α-cristobalite SiO2(101) with 4.9 single silanols per nm², band of the Si-O stretch of OH bonded to Si (one mode per cell) at the reacting site after the step O-H* + Ru(EtCp)(dmpd) → O-Ru(EtCp)* + Hdmpd (dmpd = 2,4-dimethylpentadienyl), 1.6 nm² cell by rev-vdW-DF2 (remark: such values missed their lab check in r2SCAN+rVV10; the product may have lower forms) => harmonic frequency 892 1/cm
the reaction Rh(cod)(Cp)* → Rh(Cp)* + cod* on Rh(211) precovered with 1.1 (Cp) per nm², 1.78 nm² cell, cod: 1,5-cyclooctadiene by rev-vdW-DF2 (remark: this method missed its lab check on clean surfaces' barriers; an adsorbate's ring lies on the surface, and has nearly left its metal; DFT didn't follow the whole path) => forward activation barrier from the adsorbed reactant 0.63 eV